First-principles data

SevenNet-0 (machine-learned potential) run on chalcopyrite AgGaSe2 in I-42d, No. 122, sulfur on the selenium site, 1 in 16 finished: ΔE_sub = -0.07 eV
PBE run on B27 TiSi (100) surface, 9.7 Å film finished: density of states within about 0.2 eV of the Fermi energy = 0.562 states/eV per atom